Compound  System  Functional  Remark  Result
amorphous InGaZnO4 cooled from the melt at 270 K/ps  H on metal at interstitial H (charge -1)  r²SCAN  such values missed their lab check, which had only other elements; a learned potential made the glass; some sites aren't minima in HSE06; some sites include a lasting rearrangement of the glass; most sites probably have a lower form  mean magnitude of the ²H quadrupolar coupling constant C_Q over 32 sites 0.066 MHz; smallest absolute ²H quadrupole coupling constant C_Q among 32 sites 0.034 MHz; highest absolute value of C_Q(²H) across 32 sites 0.093 MHz; 1σ scatter of absolute ²H C_Q values over 32 sites 0.015 MHz; size of the quadrupole coupling C_Q of ²H (mean over the 5 sites where it's bonded to 1 Ga) 0.076 MHz; size of the quadrupole coupling C_Q of ²H (mean over the 11 sites where it's bonded to 1 In and 1 Zn) 0.073 MHz
amorphous InGaZnO_x (In/Ga/Zn molar ratio 1/3/2)  hydroxyl's H at interstitial H (charge +1)  r²SCAN  such values missed their lab check, which had only other elements; a learned potential made the glass  absolute ²H quadrupole coupling constant C_Q, averaged over the 3 sites where the attached O is coordinated by 1 In and 2 Zn 0.255 MHz
amorphous InGaZnO_x (In/Ga/Zn molar ratio 4/1/1)  hydroxyl's H at interstitial H (charge -1; with two electrons trapped on metals)  HSE06 on r²SCAN geometries  such values missed their lab check, which had only other elements; a learned potential made the glass; some sites may ionize in a larger cell; some sites aren't minima in HSE06; some sites include a lasting rearrangement of the glass; most sites are probably less stable than at charge +1  size of the quadrupole coupling C_Q of ²H (mean over the 4 sites where its O is bonded to 3 In) 0.251 MHz; absolute ²H quadrupole coupling constant C_Q, averaged over the 3 sites where the attached O is coordinated by 1 In and 1 Ga 0.264 MHz